First-principles data

orthorhombic MoP2 (space group #36)
functional: hybrid DFT (HSE06)
density of states within about 0.2 eV of the Fermi energy: 0.116 states/eV per atom
G_VRH: 148.2 GPa
Hill-averaged Young's modulus: 355.0 GPa
energy difference ΔE with respect to the C2/m phase: -40.62 meV/atom
polycrystalline Poisson's ratio ν (Hill average): 0.198
speed of sound (longitudinal, polycrystalline): 8.051 km s⁻¹

hexagonal HfPdNiAl (space group #187)
functional: DFT (LDA)
density of states within about 0.2 eV of the Fermi energy: 0.597 states/eV per atom
energy difference ΔE with respect to the P-3m1 phase: 14.25 meV/atom

trigonal ordered Zr0.75Ti0.25Bi (space group #156)
functional: hybrid DFT (HSE06)
density of states within about 0.2 eV of the Fermi energy: 0.437 states/eV per atom
G_VRH: 39.30 GPa
Hill-averaged Young's modulus: 103.0 GPa
elastic stiffness constant C11: 116.5 GPa
elastic stiffness constant C12: 70.12 GPa
elastic stiffness constant C13: 79.84 GPa

tetragonal CaPd2SiP (space group #107), -1% [100] uniaxial strain
functional: DFT (r2SCAN)
density of states within about 0.2 eV of the Fermi energy: 0.417 states/eV per atom
energy relative to the unstrained structure: 0.768 meV/atom
stress along the uniaxial loading direction (positive for tension): -1.367 GPa

CrB2 (space group R-3m)
functional: DFT (LDA)
density of states within about 0.2 eV of the Fermi energy: 0.397 states/eV per atom

rhombohedral FeCu2Au (space group #166)
functional: PBEsol+SOC
density of states within about 0.2 eV of the Fermi energy: 0.635 states/eV per atom
largest on-site spin moment: 2.610 μ_B
maximum absolute local orbital moment: 0.083 μ_B

orthorhombic WInO4 (space group #65), under uniaxial strain of +2% in the [010] direction, other dimensions fixed
functional: DFT-PBEsol
density of states within about 0.2 eV of the Fermi energy: 0.230 states/eV per atom
energy relative to the unstrained structure: 4.191 meV/atom
stress along the uniaxial loading direction (positive for tension): 5.751 GPa

orthorhombic MoAu2 (space group #71), at the lattice parameters of MoPd2
functional: WC
density of states within about 0.2 eV of the Fermi energy: 1.090 states/eV per atom
average Fermi velocity: 3.160 10⁵ m/s

monoclinic ZrTi5Sn2O (space group #8)
functional: SOGGA
density of states within about 0.2 eV of the Fermi energy: 0.964 states/eV per atom

rhombohedral Nb4W2AgCu (space group #166)
functional: hybrid DFT (HSE06)
density of states within about 0.2 eV of the Fermi energy: 0.637 states/eV per atom

hexagonal Cu6Pd2BiSb (space group #187), at the lattice parameters of Cu6In2BiSb
functional: BLYP
remark: doubtful: the k-mesh, or the interpolation on it, may be too coarse
density of states within about 0.2 eV of the Fermi energy: 0.337 states/eV per atom

WCu2Co (space group R-3m)
functional: DFT-PBEsol
density of states within about 0.2 eV of the Fermi energy: 0.846 states/eV per atom
average Fermi velocity: 3.492 10⁵ m/s
spin polarization P close to the Fermi level: -36.23 %
largest on-site spin moment: 1.678 μ_B

cubic La3RuSn (space group #221), under 4 GPa
functional: vdW-DF-cx
density of states within about 0.2 eV of the Fermi energy: 0.561 states/eV per atom

trigonal RuCoCu2Al6 (space group #156)
functional: DFT-PBEsol
density of states within about 0.2 eV of the Fermi energy: 0.349 states/eV per atom

trigonal ordered Ba0.5Sr0.5RhO3 (space group #156), (0001) plane strained biaxially by +3.6%
functional: r2SCAN-L
density of states within about 0.2 eV of the Fermi energy: 0.635 states/eV per atom
energy relative to the unstrained structure: 15.07 meV/atom
average in-plane normal stress (+ tensile, − compressive): 4.728 GPa

ErZrCo2 (space group Fm-3m), +1.5% biaxial strain in the (110) plane
functional: DFT-PBEsol
remark: doubtful
density of states within about 0.2 eV of the Fermi energy: 1.928 states/eV per atom
average Fermi velocity: 1.316 10⁵ m/s
spin polarization P close to the Fermi level: -65.53 %
energy relative to the unstrained structure: 3.881 meV/atom

MgTi3Ru4 (space group R-3m), +2% biaxial strain in the (0001) plane, other dimensions held
functional: DFT-PBEsol
density of states within about 0.2 eV of the Fermi energy: 0.689 states/eV per atom
energy relative to the unstrained structure: 15.59 meV/atom
average in-plane normal stress (+ tensile, − compressive): 8.377 GPa

kotulskite (PdTe) (space group P63/mmc), +2.25% shear strain between [0001] and [1-100]
functional: DFT (r2SCAN)
density of states within about 0.2 eV of the Fermi energy: 0.502 states/eV per atom
average Fermi velocity: 5.903 10⁵ m/s
energy relative to the unstrained structure: 0.572 meV/atom
tangential stress: 0.368 GPa

monoclinic Ag2CuIn2 (space group #12)
functional: DFT-PBEsol
density of states within about 0.2 eV of the Fermi energy: 0.285 states/eV per atom

trigonal Rh3Zn2Sb (space group #164), under uniaxial strain of -2.4% in the [11-20] direction, other dimensions fixed
functional: DFT-PBEsol
density of states within about 0.2 eV of the Fermi energy: 0.521 states/eV per atom
stress along the uniaxial loading direction (positive for tension): -7.307 GPa

trigonal VTiMoS6 (space group #156), at the lattice parameters of WTiMoS6
functional: r2SCAN+rVV10
remark: doubtful: the average over energy may be far from the value at the Fermi level itself, and can even change the other way
density of states within about 0.2 eV of the Fermi energy: 0.233 states/eV per atom

cubic CoCu (space group #221)
functional: AM05
density of states within about 0.2 eV of the Fermi energy: 0.897 states/eV per atom
average Fermi velocity: 3.217 10⁵ m/s
spin polarization P close to the Fermi level: -68.43 %
largest on-site spin moment: 1.420 μ_B

tetragonal Nb3Cr (space group #123)
functional: DFT-PBEsol
density of states within about 0.2 eV of the Fermi energy: 1.127 states/eV per atom
average Fermi velocity: 4.733 10⁵ m/s
G_VRH: 38.00 GPa
Hill-averaged Young's modulus: 107.1 GPa
energy difference ΔE with respect to the C2/m phase: -14.81 meV/atom
polycrystalline Poisson's ratio ν (Hill average): 0.410

Fe3Al (space group Fm-3m), -0.75% uniaxial strain along [110]
functional: DFT (r2SCAN)
remark: doubtful: the cells may differ in a second way, such as a distortion that only some of them made, so their differences needn't come from the stated change
density of states within about 0.2 eV of the Fermi energy: 0.609 states/eV per atom
average Fermi velocity: 3.982 10⁵ m/s
spin polarization P close to the Fermi level: -43.47 %
largest on-site spin moment: 2.656 μ_B
orbital moment m_orb of the most strongly magnetic element: 0.049 μ_B
energy relative to the unstrained structure: -9.347 meV/atom
experimental value: unstrained Fe3Al (ordered bcc, Fm-3m): ordered moment 2.14 μB (for Fe, Fe site with eight Fe neighbours)

cubic MgTaCo2 (space group #225), at the lattice parameters of MgTaIr2
functional: DFT (r2SCAN)
density of states within about 0.2 eV of the Fermi energy: 0.720 states/eV per atom
average Fermi velocity: 2.781 10⁵ m/s
spin polarization P close to the Fermi level: -4.66 %
largest on-site spin moment: 1.072 μ_B

YWO4 (space group Cmmm)
functional: DFT (r2SCAN)
density of states within about 0.2 eV of the Fermi energy: 0.409 states/eV per atom
G_VRH: 76.79 GPa
Hill-averaged Young's modulus: 203.8 GPa
polycrystalline Poisson's ratio ν (Hill average): 0.327
speed of sound (longitudinal, polycrystalline): 6.463 km s⁻¹
transverse wave speed c_T in a polycrystalline solid: 3.277 km s⁻¹

ε-Ti2N (space group P42/mnm), -4.5% uniaxial strain along [001]
functional: hybrid DFT (HSE06)
density of states within about 0.2 eV of the Fermi energy: 0.326 states/eV per atom
energy relative to the unstrained structure: 37.97 meV/atom
stress along the uniaxial loading direction (positive for tension): -23.25 GPa

rhombohedral Nb2GaC (space group #166)
functional: DFT (r2SCAN)
density of states within about 0.2 eV of the Fermi energy: 0.432 states/eV per atom
average Fermi velocity: 5.007 10⁵ m/s
G_VRH: 78.25 GPa
Hill-averaged Young's modulus: 204.5 GPa
elastic stiffness constant C11: 317.9 GPa
elastic stiffness constant C12: 96.25 GPa

orthorhombic NiCuPt (space group #74), under 4.5 GPa
functional: DFT-PBEsol
density of states within about 0.2 eV of the Fermi energy: 1.243 states/eV per atom
spin polarization P close to the Fermi level: -55.18 %
largest on-site spin moment: 0.455 μ_B

tetragonal Cr3Co4Si (space group #139)
functional: DFT-PBEsol
density of states within about 0.2 eV of the Fermi energy: 0.790 states/eV per atom
spin polarization P close to the Fermi level: 82.74 %
largest on-site spin moment: 1.914 μ_B
magneto-crystalline anisotropy energy per atom (positive values indicate an easy axis): -0.004 meV/atom
magnetocrystalline anisotropy energy per unit volume (positive values favor an easy axis): -0.065 MJ/m³
orbital moment m_orb of the most strongly magnetic element: -0.005 μ_B

tetragonal Ti5Rh3 (space group #123)
functional: SCAN
density of states within about 0.2 eV of the Fermi energy: 0.681 states/eV per atom

hexagonal URuGa (space group #189)
functional: PBEsol+SOC
density of states within about 0.2 eV of the Fermi energy: 1.882 states/eV per atom
largest on-site spin moment: 1.101 μ_B
maximum absolute local orbital moment: 1.277 μ_B